r²SCAN+rVV10 run on α-cristobalite SiO2(101) surface with 4.9 single silanols/nm², etch step (*CH2)Si(CH3)3 + HF(g) + NH3(g) → *CH3 + NH3(g) + SiF(CH3)3(g) (HF breaking the last Si-C back bond, with NH3 as the proton's relay), in-plane cell area of 1.63 nm² finished: HOMO level of the slab before the etch step (E_vac = 0) = -7.14 eV, lowest unoccupied level of the slab relative to the vacuum level before reaction = -1.37 eV, vacuum-referenced energy of the slab's highest occupied state after reaction and desorption of any volatile product = -7.98 eV, vacuum-referenced energy of the slab's lowest unoccupied state after reaction and desorption of any volatile product = -1.40 eV
r²SCAN+rVV10 run on Si(110), with one H on each top Si atom, etch step (*Si)(*SiH)2SiH + F(g) → (*Si)(*SiH)2Si• + HF(g) (F• taking H), 1.25 nm² cell (remark: its k-points omit Γ, so the gap may be too wide) finished: HOMO level of the slab before the etch step (E_vac = 0) = -5.31 eV, lowest unoccupied level of the slab relative to the vacuum level before reaction = -3.23 eV, vacuum-referenced energy of the slab's highest occupied state after reaction and desorption of any volatile product = -5.07 eV, vacuum-referenced energy of the slab's lowest unoccupied state after reaction and desorption of any volatile product = -3.86 eV